Computed values

crystal, symmetry, system, method, remark, result
CsNiF3, R3m, "neutral Ni vacancy (site 2 of 2), 30-atom cell, from the pure elements", PBEsol, -, formation energy 1.90 eV
La₃Ni₂N₃P₂, "I4/mmm, No. 139", -, SevenNet-0 (machine-learned potential), -, lowest optical phonon frequency at Γ (imaginary shown as negative) 72.43 cm⁻¹
W₃VS₇Se, "Pm, No. 6", "neutral vanadium on the W site (next to 4 S and 2 Se), 24-atom host supercell, chemical potentials taken from the elemental phases", r2SCAN+D3(BJ), -, formation energy -0.12 eV
BaCaAu₂As₂(112̄0), "P3̄m1, No. 164", film thickness 6.7 Å, HSE06, -, calculated Eg^dir 0.216 eV
Ta2RuSi2, C2/m, "Al substituting for Si, 1 in 12", rev-vdW-DF2, doubtful: it includes the strain energy of another functional's geometry, substitution energy E_sub 0.79 eV
Pd₂NiSn₄, "R3̄m, No. 166", -, r2SCAN, -, mean density of states in a window of roughly ±0.4 eV centred on EF 0.363 states/eV per atom
Zr10AlSn5, C2, middle pair, PBEsol, -, mean density of states in a window of roughly ±0.4 eV centred on EF 0.628 states/eV per atom; pair binding energy (negative = bound) 0.035 eV
IrCuZn₆, "Pmm2, No. 25", -, HISS, -, mean density of states in a window of roughly ±0.4 eV centred on EF 0.226 states/eV per atom
IrAg2Zn6, C2/m, -, SevenNet-l3i5 (machine-learned potential), -, enthalpy of formation -0.15 eV atom⁻¹
AuSb(112̄0), "R3̄m, No. 166", film thickness 8.2 Å, SevenNet-0 (machine-learned potential), -, surface formation energy 0.21 J/m^2
MgPdAu₆, "I4/mmm, No. 139", -, PET-OMAD-S (machine-learned potential), without LO-TO splitting, maximum zone-center phonon frequency (no LO-TO splitting) 259 cm⁻¹
BaMgBiH(112̄0), "P3m1, No. 156", film thickness 9.6 Å, MS-PBEl, doubtful: it includes the strain energy of another functional's geometry, surface formation energy 0.49 J/m^2